a free-standing (100) film of 8 cation layers cut from polar orthorhombic (Pca21) Hf0.5Zr0.5O2, polar axis c, Hf and Zr in alternate planes, with 2 H2O taken up on each face per 26 Å² cell | HSE06 on r2SCAN+rVV10 geometries (remark: the same calculation in r2SCAN+rVV10 missed its lab check) | surface energy (mean of both faces, relative to the crystal and free H2O at 0 K) 0.00 J/m2 | energy change from the bare film (per H2O taken up, negative if favorable) -1.156 eV
aluminum nitride (P6₃mc, No. 186), glide on (0001) with slip vector 1/3[11̄00], in the glide set, with 2×10²⁰ free electrons per cm³ | HSE06 on r2SCAN geometries (remark: not checked against measurements) | unstable stacking fault energy (relaxed only along the normal) 2462 mJ/m² | fault energy after the whole slip (relaxed only along the normal) 186 mJ/m²
loss of F⁻ from InF₂ on gas-phase electron attachment to leave neutral InF | B2GP-PLYP-D3(BJ)//ωB97X-D3(BJ) (remark: not checked against measurements) | thermochemical threshold energy at 0 K -0.90 eV
bare amorphous InGaZnO₄ substrate, surface Zn atom (bonded to 3 O, and to Cl of the adsorbate; 1.6 Å below the adsorbate-free surface's top heavy atom) beside intact adsorbed TiCl4, coverage 0.86 per nm² | HSE06 ΔSCF on r2SCAN+rVV10 geometries (remark: its lab check passed, but had no case like this; one small patch, and a learned potential made the glass; its calibration, in a metal, may not carry over) | core-level Zn 2p3/2 binding energy (from the vacuum level of the adsorbate-free surface, calibrated to one measured line) 1027.83 eV
clean (111) facet of Cu, tetrakis(ethylmethylamido)hafnium adsorbed on a full inhibitor layer of acetic acid (bound by AcOH → C2H3O2* + ½ H2; 6.7 per nm²), less one molecule per cell,, 1.48 nm² cell | transition-state theory on r2SCAN+rVV10 (remark: not checked against measurements; with estimated vibrations) | log10 of the rate constant of molecular desorption in s⁻¹ (150 °C) 12.4
gas-phase reaction ZnMe(OEt) → ZnHMe + MeCHO | ωB97M-V//PBE0-D3(BJ) (remark: not checked against measurements) | activation enthalpy at 298 K (one step) 141.8 kJ/mol | Gibbs energy of activation at 298 K and 1 bar (one step) 144 kJ/mol | Gibbs energy of activation at 500 K and 1 bar (one step) 144 kJ/mol | Gibbs energy of activation at 700 K and 1 bar (one step) 144 kJ/mol
polar orthorhombic (Pca21) HfO2 with Y on 6.25% of the cation sites and Ta on 6.25% of the cation sites, stress-free, one quasi-random Hf28Y2Ta2O64 cell, single domain, axis 1 the long one and 3 along the polarization as counted from fluorite | DFT-HSE06 (remark: not checked against measurements) | piezoelectric constant d33 -1.7 pm/V | piezoelectric constant d31 -4.4 pm/V | piezoelectric constant d32 -1.4 pm/V | piezoelectric constant d15 -3.5 pm/V | piezoelectric constant d24 5.9 pm/V | piezoelectric constant d33,f of a clamped film (along c) -3.27 pm/V
amorphous SiBCN with 8% H (modelled as Si28B24N54C8H10), reaction B-N + NH3 → B-NH2 + H-N of one molecule with one B-N bond, at one 1.45 Å bond picked as typical, with the attacked B bonded to 2 N and 1 C, and the leaving N to 1 B and 2 Si at angles of 104° and 116° to the bond | PBE0-D3(BJ) on r2SCAN+rVV10 geometries (remark: the glass is a bond-switching model; this glass's gap and easiest reactions may be those of defects) | theoretical gap of the cell at Γ (before the molecule comes) 4.09 eV | theoretical gap of the cell at Γ (with the molecule beside it, before it reacts) 3.99 eV
a-HfO₂ surface, F surface density 6.7 nm⁻², ligand transfer F* + Zn(CH3)2 → CH3* + ZnF(CH3), which hands CH3 to a top Hf atom (originally bonded to 5 F and 1 O), 1.19 nm² cell | r2SCAN+rVV10 (remark: one patch of a glass that a learned potential made; the surface is metastable, as it has a lower form) | zero-point correction to the activation barrier (from the adsorbed state) -0.05 eV | zero-point correction to the transition-state energy (relative to the separated reactants) 0.01 eV | zero-point correction to the adsorption energy before reaction 0.05 eV | zero-point correction to the reaction energy (from the separated reactants to the separated products) 0.00 eV
dried amorphous SiO₂ surface with strained, exposed Si and a free OH density of 1.4 nm⁻², C atom (bonded to 2 H, O and C) of intact adsorbed BuOH, coverage 0.69 per nm² | HSE06 ΔSCF on r2SCAN+rVV10 geometries (remark: not checked against measurements; one small patch, and a learned potential made the glass; the surface is metastable, as it has a lower form) | core-level C 1s binding-energy shift (relative to C bonded to 2 H, O and C in gaseous BuOH) 1.20 eV
a-InGaO (In:Ga = 1:2), O atom (bonded to 1 In and 2 Ga; 2.92 Å from the defect) at an O vacancy holding one H (charge -1; as H on metal; the missing O was bonded to 4 Ga; nearest metals Ga at 1.7 Å, Ga at 2.0 Å, Ga at 2.2 Å, Ga at 2.2 Å and Ga at 3.3 Å) | HSE06 on r2SCAN geometries (remark: such values missed their lab check; a learned potential made the glass; it may ionize in a larger cell; metals trap two of the electrons, and in HSE06 such forms are almost never as stable as charge +1) | quadrupole coupling C_Q of ¹⁷O 5.53 MHz
vanadium–yttrium neutral-atom pair in isolation, lowest electronic state found, relative to the separate atoms | scalar-relativistic Hartree-Fock (remark: not checked against measurements) | interaction energy (0.6 Å apart) 876.8 eV | interaction energy (0.7 Å apart) 525.2 eV | interaction energy (0.8 Å apart) 316.3 eV | interaction energy (0.9 Å apart) 194.0 eV | interaction energy (1 Å apart) 124.0 eV | interaction energy (1.1 Å apart) 80.32 eV
vapor-phase ligand metathesis of IrF₆ with SiH₂Cl₂ giving IrClF₅ and SiH₂ClF | PW6B95-D3(BJ)//ωB97X-D3(BJ) (remark: not checked against measurements; DFT didn't confirm the whole path; strong spin-orbit coupling is left out) | transition-state enthalpy at 298 K (relative to the separated reactants, quartet path, step 2 of 2) 73.0 kJ/mol
clean (110) facet of Mo, reaction C2H5S* + H2 → EtSH + H* at a full inhibitor layer of ethanethiol (bound by EtSH → C2H5S* + ½ H2; 5.9 per nm²), 1.54 nm² cell | optB88-vdW//r2SCAN+rVV10 (remark: r2SCAN+rVV10 missed its lab check on layers' densities and losses) | reaction energy (from the separated reactants to the adsorbed products) 0.83 eV | reaction energy (from the separated reactants to the separated products) 1.61 eV | desorption energy of the gaseous product 0.79 eV
adsorbate-free (111) surface of CoSi₂ with Si/Co/Si as its top three atomic layers, surface Si atom (bonded to H, 3 Co and 2 Si; level with the adsorbate-free surface's top heavy atom) beside reacted SiH4 (split into SiH3 (on Co) and H (on Co and Si)), coverage 0.91 per nm² | PBEsol ΔSCF on r2SCAN+rVV10 geometries (remark: its lab check passed, but had no case like this; other products may be lower) | core-level Si 2p3/2 binding energy (from the Fermi level, calibrated to one measured line) 99.28 eV | core-level Si 2p3/2 binding-energy shift (relative to the substrate's own line) -0.30 eV
periclase (magnesium oxide), interstitial Li (Liᵢ), charge +1, no free-carrier scattering, 1e20 defects/cm³ | PBEsol (partly with r2SCAN force constants) + T-matrix and Boltzmann transport (remark: the same calculation in r2SCAN missed its lab check on dopants that give free carriers; the defect's scattering is probably a little low) | lattice thermal conductivity at 300 K (free paths limited by boundaries to 20 nm) 16.2 W/(m K) | lattice thermal conductivity at 300 K (free paths limited by boundaries to 100 nm) 25.1 W/(m K) | lattice thermal conductivity at 300 K (free paths limited by boundaries to 1000 nm) 33.9 W/(m K)
4H-SiC (P63mc), interstitial O, 4H polytype, charge +1, spin 1/2, about Cs symmetry, nucleus: C with 4 Si at 1.87 to 1.90 Å, 3.01 Å from the atom with the most spin, mean of 2 alike | DFT-HSE06 | isotropic ¹³C hyperfine coupling a 15.6 MHz | axial ¹³C hyperfine coupling b (A∥ = a + 2b) 2.72 MHz | net spin on the atom (in its Voronoi cell) 0.023 electrons | net s spin on the atom (in its PAW sphere) 0.003 electrons | net p spin on the atom (in its PAW sphere) 0.013 electrons
gaseous InF(OH), name: fluoro(hydroxo)indium | binary-encounter-Bethe (BEB) theory on Hartree-Fock orbitals with an ωB97M-V threshold (remark: not checked against measurements) | electron-impact ionization rate coefficient (Maxwellian electrons, kT = 2 eV) 1.2e-16 m³/s | electron-impact ionization rate coefficient (Maxwellian electrons, kT = 3 eV) 9.4e-16 m³/s | electron-impact ionization rate coefficient (Maxwellian electrons, kT = 5 eV) 6.3e-15 m³/s | electron-impact ionization rate coefficient (Maxwellian electrons, kT = 10 eV) 3.6e-14 m³/s
an isolated pair of neutral He and Kr atoms, lowest electronic state found | scalar-relativistic r2SCAN | highest occupied orbital energy (0.07 Å apart) -3.48 eV | highest occupied orbital energy (0.1 Å apart) -3.28 eV | highest occupied orbital energy (0.125 Å apart) -3.16 eV | highest occupied orbital energy (0.15 Å apart) -3.09 eV | highest occupied orbital energy (0.2 Å apart) -3.13 eV | highest occupied orbital energy (0.25 Å apart) -3.21 eV
amorphous oxide with a metal composition of In:Ga:Zn = 4:1:1, Ga atom (bonded to 4 O; 3.08 Å from the defect) at interstitial H (charge -1; as a hydroxyl; nearest metals Zn at 2.5 Å, In at 2.8 Å, In at 2.8 Å, Ga at 3.0 Å and Ga at 3.1 Å) | HSE06 on r2SCAN geometries (remark: such values missed their lab check; a learned potential made the glass; it may ionize in a larger cell; metals trap two of the electrons, and in HSE06 such forms are almost never as stable as charge +1) | quadrupole coupling C_Q of ⁷¹Ga -15.3 MHz
NbPd₂ intermetallic (Immm, No. 71), r2SCAN structure, axes a < b < c | DFT-HSE06 | ballistic conductance per area (across the (001) plane) 0.577 ×10¹⁵ S/m² | ballistic conductance per area (across the (100) plane) 1.01 ×10¹⁵ S/m² | ballistic conductance per area (across the (010) plane) 0.888 ×10¹⁵ S/m² | ballistic conductance per area (across the (110) plane) 0.993 ×10¹⁵ S/m² | ballistic conductance per area (across the (101) plane) 0.999 ×10¹⁵ S/m² | ballistic conductance per area (across the (011) plane) 0.844 ×10¹⁵ S/m²
gaseous GeF(OH)2, name: fluorodihydroxogermanium | ωB97M-V without VV10//ωB97X-D3(BJ) | dipole moment 1.93 D
the reaction Ti(CH3CH(CH2)CH3)(N(CH3)2)2Cl* + H* → Ti(N(CH3)2)2Cl* + CH3CH(CH3)CH3* on Al-terminated Al3Ti(110) | rev-vdW-DF2 (remark: this method missed its lab check) | activation barrier from the separately adsorbed reactants 0.42 eV
hydroxylated m-ZrO₂(1̄11) slab carrying 4.5 bridging OH per nm², aniline adsorbed, 1.33 nm² cell | r2SCAN+rVV10 (remark: not checked against measurements; includes a rearrangement of the surface) | molecular adsorption energy (negative if bound) -1.61 eV